Calculated properties

Within harmonic transition-state theory on RPBE//rev-vdW-DF2, the reaction Mo(N(CH3)2)4* → Mo(N(CH3)2)3* + N(CH3)2* on Mo(321) precovered with 5.4 Al per nm² (1.67 nm² cell) (remark: may be too fast, as any rise to the separated fragments isn't counted; the reactant is unbound in this method, so this means little) is found to have a log10 of the forward rate coefficient in s⁻¹ at 200 °C of 13.0, a log10 of the forward rate coefficient in s⁻¹ at 300 °C of 13.1 and a log10 of the forward rate coefficient in s⁻¹ at 400 °C of 13.1.
the dissociation of adsorbed CH2C(O)CHCO into adsorbed CHC(O)CHCO and H on Rh(100) was studied in harmonic transition-state theory on optB88-vdW//rev-vdW-DF2 (remark: the same calculation in rev-vdW-DF2 missed its lab check on barriers), where its log10 of the forward rate coefficient in s⁻¹ at 200 °C equals 3.6, its log10 of the forward rate coefficient in s⁻¹ at 300 °C equals 5.3, its log10 of the forward rate coefficient in s⁻¹ at 400 °C equals 6.5 and its log10 of the backward rate constant in site⁻¹ s⁻¹ at 300 °C and unit coverages equals 7.5.
Within harmonic transition-state theory on optB88-vdW//rev-vdW-DF2, breakdown of RuCl2(CO)3* into RuCl2(CO)2* and CO* on an Ru(0001) surface carrying a preadsorbed Zn layer of 15.7 atoms per nm² (slab cell with a surface area of 1.02 nm²) (remark: the same calculation in rev-vdW-DF2 missed its lab check on clean surfaces' barriers; it may split as it lands; may be too fast, as any rise to the separated fragments isn't counted) is found to have a log10 of the forward rate coefficient in s⁻¹ at 200 °C of 1.1, a log10 of the forward rate coefficient in s⁻¹ at 300 °C of 3.2 and a log10 of the forward rate coefficient in s⁻¹ at 400 °C of 4.7.
Within harmonic transition-state theory on optB88-vdW//rev-vdW-DF2, the elementary step Ir(hfac)(CO)2* → Ir(hfac)(CO)* + CO* on Si-precovered Ir(111) (7.4 Si/nm²) (1.61 nm² cell, hfac: hexafluoroacetylacetonate) (remark: the same calculation in rev-vdW-DF2 missed its lab check on clean surfaces' barriers; the surface itself rearranges; the barrier may be too high, as the path starts above the reactants' lowest state; may be too fast, as any rise to the separated fragments isn't counted) is found to have a log10 of the forward rate coefficient in s⁻¹ at 200 °C of -4.9, a log10 of the forward rate coefficient in s⁻¹ at 300 °C of -1.5 and a log10 of the forward rate coefficient in s⁻¹ at 400 °C of 0.8.